DFT results

Crystal  Symmetry  Case  Theory  Result  experiment
sodium gallium hydride (NaGaH4)  P6222, No. 180  -  r²SCAN  crystal density 1.78 g/cm^3; cohesion energy 2.37 eV per atom  -
LiInSi2O6  C2/c, No. 15  -  r²SCAN  crystal density 4.03 g/cm^3; energy relative to competing phases 0 meV/atom; cohesion energy 5.69 eV per atom  -
ThCl4  I41/a  -  r2SCAN+rVV10  crystal density 4.71 g/cm^3; energy relative to competing phases -365 meV/atom; cohesion energy 4.91 eV per atom  density 4.64 g/cm³ (tetragonal); ThCl4 (I41/amd): cohesive energy 4.75 eV per atom (heats of formation)
LiSrGdTe3 (lithium strontium gadolinium telluride)  Cmcm, No. 63  -  GGA-PBE  crystal density 5.56 g/cm^3; energy relative to competing phases 18 meV/atom; cohesion energy 3.80 eV per atom  -
LiBaI2Br  Cmcm, No. 63  -  r²SCAN  crystal density 4.56 g/cm^3; energy relative to competing phases 41 meV/atom; cohesion energy 3.42 eV per atom  -
Sr6CuS3  R3m  no spin  r²SCAN  crystal density 3.34 g/cm^3; cohesion energy 3.82 eV per atom; density of states at the Fermi level 0.405 per eV per atom  -
LaBiCu2Se4 (lanthanum bismuth copper selenide)  P3m1, No. 156  -  r²SCAN  crystal density 6.55 g/cm^3; energy relative to competing phases 69 meV/atom; cohesion energy 3.88 eV per atom  -
Pr2CuSb4 (praseodymium copper antimonide)  P-4m2, No. 115  -  GGA-PBEsol  crystal density 7.57 g/cm^3; density of states at the Fermi level 0.36 per eV per atom  -
LaRuGe (lanthanum ruthenium germanide)  P4/nmm, No. 129  -  r²SCAN  crystal density 7.79 g/cm^3; energy relative to competing phases -23 meV/atom; cohesion energy 5.45 eV per atom; density of states at the Fermi level 0.81 per eV per atom  -
CdIn4I6  P4/mnc  -  r2SCAN+rVV10  crystal density 5.66 g/cm^3; energy relative to competing phases 3 meV/atom; cohesion energy 2.45 eV per atom  -
Li2NiBN  P4/nmm, No. 129  -  GGA-PBE  crystal density 3.64 g/cm^3; energy relative to competing phases 36 meV/atom; cohesion energy 4.46 eV per atom; density of states at the Fermi level 0.14 per eV per atom  -
BiSc2Se3Br3  P21/m, No. 11  -  r2SCAN+D4  crystal density 4.92 g/cm^3; energy relative to competing phases 52 meV/atom  -
CoNi2Be4B3  Cmc21  -  GGA-PBE  crystal density 4.99 g/cm^3; energy relative to competing phases 70 meV/atom; cohesion energy 5.04 eV per atom; density of states at the Fermi level 0.37 per eV per atom  -
Ca3Ag2Si4 (calcium silver silicide)  Pbam, No. 55  -  r²SCAN  crystal density 3.82 g/cm^3; energy relative to competing phases 24 meV/atom; cohesion energy 3.87 eV per atom; density of states at the Fermi level 0.25 per eV per atom  -
Ra5Bi2O9Cl2  R-3m, No. 166  -  r²SCAN  crystal density 6.94 g/cm^3; energy relative to competing phases 7 meV/atom; cohesion energy 4.41 eV per atom  -
RbTmS2  R-3m  -  r2SCAN+rVV10  crystal density 5.07 g/cm^3  -
Rb2MnSe2 (rubidium manganese selenide)  Ibam, No. 72  -  r2SCAN+rVV10  crystal density 3.96 g/cm^3; energy relative to competing phases -36 meV/atom; cohesion energy 3.39 eV per atom  -
Cs2AuRhO4 (cesium gold rhodium oxide)  Amm2, No. 38  -  r²SCAN  crystal density 5.32 g/cm^3; cohesion energy 3.67 eV per atom  -
iron(III) bromide (FeBr3)  R-3, No. 148  -  r2SCAN+U+rVV10  crystal density 4.47 g/cm^3; energy relative to competing phases -29 meV/atom  density 4.5 g/cm³ (hexagonal)
Ni3UO6  P-1  -  r2SCAN+rVV10  crystal density 7.55 g/cm^3; cohesion energy 5.78 eV per atom  -
BGGSe (BaGa2GeSe6)  P1, No. 1  -  GGA-PBEsol  crystal density 5.23 g/cm^3  BaGa2GeSe6 (trigonal, R3): density 5.201 g/cm³ (X-ray density)
Na2H(BH4)  I-42d, No. 122  -  r²SCAN  crystal density 1.17 g/cm^3; energy relative to competing phases 32 meV/atom; cohesion energy 2.83 eV per atom  -
CaCrSiO4  C2/c  -  r²SCAN  crystal density 3.53 g/cm^3; cohesion energy 5.90 eV per atom  -
PrZnGa  P-6m2  -  r²SCAN  crystal density 6.90 g/cm^3; energy relative to competing phases 16 meV/atom; density of states at the Fermi level 0.12 per eV per atom  -
intermetallic Mn2Co2Zn  R-3m, No. 166  -  r²SCAN  crystal density 7.69 g/cm^3; cohesion energy 3.53 eV per atom; density of states at the Fermi level 0.51 per eV per atom  -
germanium arsenide (GeAs)  R3m, No. 160  -  r2SCAN+D4  crystal density 5.10 g/cm^3; energy relative to competing phases 109 meV/atom; density of states at the Fermi level 0.25 per eV per atom  GeAs (tetragonal high-pressure phase (distorted NaCl), quenched, I4mm): density 6.1 g/cm³ (X-ray density)
Sc8Ni5Si7 (scandium nickel silicide)  Amm2, No. 38  -  GGA-PBE  crystal density 4.35 g/cm^3; energy relative to competing phases 25 meV/atom; cohesion energy 5.27 eV per atom; density of states at the Fermi level 0.49 per eV per atom  -
BaCo2S3 (barium cobalt sulfide)  Cmcm, No. 63  -  r²SCAN  crystal density 4.40 g/cm^3; cohesion energy 4.49 eV per atom  -
Fe3Si2  Pnma  -  r²SCAN  crystal density 6.02 g/cm^3; energy relative to competing phases 91 meV/atom; cohesion energy 4.82 eV per atom; density of states at the Fermi level 0.46 per eV per atom  -
GeSbI2  P3m1, No. 156  -  r2SCAN+rVV10  crystal density 5.29 g/cm^3; energy relative to competing phases 35 meV/atom; cohesion energy 2.65 eV per atom  -
W6AlGe (tungsten aluminum germanide)  Pm-3, No. 200  -  GGA-PBE  crystal density 16.01 g/cm^3; energy relative to competing phases 64 meV/atom; cohesion energy 7.16 eV per atom; density of states at the Fermi level 0.48 per eV per atom  -
MgRhAs  P63/mmc  -  r²SCAN  crystal density 7.00 g/cm^3; cohesion energy 3.79 eV per atom; density of states at the Fermi level 0.41 per eV per atom  -